DFT results

1. Mg7SeTe6 (R-3m), -1.2% biaxial strain in the (0001) plane: GGA-PBE calculated smallest direct gap 1.047 eV
2. Mn2Cr2RbO8 (C2/m, monoclinic): PBE+U highest spin moment of any atom 3.290 Bohr magnetons
3. SnGe2SiO8 (Pmmm, orthorhombic), -2% strain applied along the [010] axis: GGA-PBE maximum first-shell Si–neighbour separation r_max 1.902 Å, average strain perpendicular to the loading direction 0.305 %
4. MnCdS2 (I-42d, tetragonal): SevenNet-0 (machine-learned potential) bulk modulus B 54 GPa
5. PbSnBa2O6 (P4/mmm, tetragonal), pressurized to 12 GPa: SevenNet-0 (machine-learned potential) average volume per atom 14 Å³ per atom
6. MnSbS3 (R-3, rhombohedral), biaxial ε_∥ = -1.6%, (0001) plane: vdW-DF-C09 m_e* 0.80 m_e
7. ZrHf4O10 (C2/m, monoclinic): GGA-PBE average volume per atom 11 Å³ per atom
8. CdSbSnBr (Pmmn, orthorhombic): GGA-PBEsol unit cell dimension a 4.085 Å, b-axis lattice constant 4.252 Å, c-axis lattice parameter 12.59 Å, volumetric mass density 6.570 g/cm^3, mean nearest-neighbour (NN) spacing 3.029 Å, shortest Cd–X distance (X in the first shell) 2.947 Å
9. CuAu-ordered InGaP2 (P-4m2): HSE calculated smallest direct gap 1.701 eV [measured: Ga0.5In0.5P (alloy, F-43m): band gap 1.98 eV]
10. Li4GeCO6 (C2, monoclinic): r²SCAN (remark: doubtful) m_e* 1.30 m_e
11. Zn2Pd2Sm (I4/mmm, tetragonal): GGA-PBE electronic density of states near the Fermi level (within about 0.2 eV) 2.532 states/eV per atom, spin polarization ratio near the Fermi energy 87.57 %, highest spin moment of any atom 5.500 Bohr magnetons
12. Fe2LaBaO6 (Fm-3m, cubic), FM ordering: GGA-PBEsol ΔE_f -2.2 eV/atom
13. Co8NbTa2Ti (R3m, rhombohedral): MACE-MPA-0 (machine-learned potential) C44 68.49 GPa
14. Ca2BiNbO6 (I4/m): mBJ m_e* 0.68 m_e
15. Ge4STe3 (Pm, monoclinic), biaxial ε_∥ = +2.25%, (001) plane: GW (G₀W₀@PBE) calculated smallest direct gap 0.555 eV
16. MgSnCd2O4 (P4mm, tetragonal), pressurized to 2.5 GPa: HSE03 calculated band gap 0.9 eV
17. AgW2 (Fmmm, orthorhombic): EAM (force field) arithmetic mean of the Voigt and Reuss shear moduli 82.64 GPa, isotropic Young's modulus in the Voigt–Reuss–Hill (VRH) scheme 218.2 GPa, ν (Hill average) 0.320, polycrystalline longitudinal sound velocity 4.472 km/s, polycrystalline transverse sound velocity 2.299 km/s, Debye temperature (elastic) 299.1 K
18. Sc2HfSiO7 (Cm), on the lattice of Sc2GeSiO7: HSEsol calculated smallest direct gap 6.519 eV
19. Sc4GaN5 (I4/m, tetragonal): PET-OMat-S (machine-learned potential) C44 147.7 GPa, ν (Hill average) 0.229, polycrystalline longitudinal sound velocity 8.739 km/s, polycrystalline transverse sound velocity 5.181 km/s, Debye temperature (elastic) 762.2 K
20. TiPbO3 (Pm-3m, cubic): DFT-LDA hole effective mass m_h* harmonically averaged over directions 0.406 m_e
21. GeBiInTe4, isolated sheet: DFT-LDA (remark: doubtful) valence band maximum below the vacuum level 5.3 eV
22. GeSi7 (R3m, rhombohedral), biaxial ε_∥ = -1.5%, (0001) plane: MACE-MPA-0 (machine-learned potential) E_strain 5.734 meV/atom, half-trace of the in-plane stress tensor (compression negative) -3.008 GPa
23. CsTaS3 (P63mc), -1% biaxial strain in the (0001) plane: r²SCAN lattice strain Δd/d_0 of the (0001) planes 0.121 %
24. MgCdSTe (R3m, rhombohedral), biaxial ε_∥ = +3%, (10-10) plane: PET-MAD-S 1.6 (machine-learned potential) average volume per atom 30 Å³ per atom